First-principles data

We ran LAK on r2SCAN geometries on an O atom (bonded to 1 In and 3 Zn at 1.92 to 2.12 Å) in amorphous InGaZnO₄ quenched at 270 K/ps (pristine, quenched model 3) (remark: such values missed their lab check; a learned potential made the glass) and found that its NQCC C_Q for ¹⁷O is 2.27 MHz.